Simulation summary

Substitutional Sn on the Al site (Sn_Al) in magnesium aluminum selenide Mg₂Al₂Se₅ [P3̄m1, No. 164] (1 of 8 replaced) was studied in rev-vdW-DF2 (remark: doubtful: the moment doesn't fit the electron count, so bands are partly filled on this k-mesh), where its net spin moment of the cell equals 0.556 μB and its largest spin moment on one atom equals 0.112 μB.
Within PBEsol+SOC, substitutional As on the O site (As_O) (site 1 of 2) in Rh2O3(II)-type aluminium oxide (1 of 24 replaced) is found to have a net spin moment of the cell of 0.997 μB, a largest spin moment on one atom of 0.296 μB and a largest orbital moment on one atom, in size of 0.018 μB.
Within AM05, a neutral O interstitial in La2MnNiO6 [P21/c] (40-atom cell) is found to have a net spin moment of the cell of 20 μB and a largest spin moment on one atom of 2.711 μB.
Mn substituting for Ta in TaP [I41md] (25% Mn) was studied in optB88-vdW, where its net spin moment of the cell equals 1.936 μB and its largest spin moment on one atom equals 2.333 μB.
Within LDA, a neutral Li-site vacancy (V_Li) (site 3 of 5) in Li₈TeSe₃O₁₆ [P2, No. 3] (simulation box of 28 atoms) is found to have a net spin moment of the cell of 1 μB.
Substitutional N on the O site (N_O) in a sheet of H₂P₂ZrO₆ (1 of 18 replaced) was studied in r²SCAN, where its net spin moment of the cell equals 1 μB and its largest spin moment on one atom equals 0.555 μB.
Within HSEsol, substitutional As on the Si site (As_Si) in SrSi2-type barium silicide (1 of 16 replaced) (remark: doubtful) is found to have a net spin moment of the cell of 0.500 μB and a largest spin moment on one atom of 0.026 μB.
Substitutional Nb on the Ga site (Nb_Ga) in Ga₂S₂Te [I4₁md, No. 109] (1 of 16 replaced) was studied in r²SCAN, where its net spin moment of the cell equals 2 μB and its largest spin moment on one atom equals 1.224 μB.